HSE12 run on Nb4SeS7 (P3m1) (remark: doubtful: it includes the strain energy of another functional's geometry) finished: ΔH_mix relative to NbSe2 (P-3m1) and NbS2 (P-3m1) = -0.264 meV/atom